Crystal  Symmetry  Case  Method  Result
Ca2Sn2AsP  -  (110) film, about 12 Å thick  PBEsol  workfunction 3.9 eV
MgZn2O3  Pmn2_1, #31  -  r2SCAN  atomic volume 12 Å³ per atom